Computed values

According to PBEsol, SiO2 (C2/c, #15) (under biaxial strain of +1.6% in the (010) plane, other dimensions fixed) has a m_e* of 0.54 m_e. Measurements on SiO2 (amorphous) find an electron mass of 0.5 m_e (film, tunnelling effective mass, thermally grown thin oxide, Fowler-Nordheim tunnelling).
According to PBE+D3, K3Na3Cu6As4 (Cm, #8) (under biaxial strain of -2.25% in the (001) plane, other dimensions fixed) (remark: doubtful) has a m_e* of 0.25 m_e.